tetragonal U<sub>2</sub>Cs<sub>3</sub>SCl<sub>10</sub> (#139)
functional: r2SCAN+U
absolute local spin moment on U including SOC: 1.37 Bohr magnetons
net μ<sub>spin</sub> (SOC): 2.70 μB per formula unit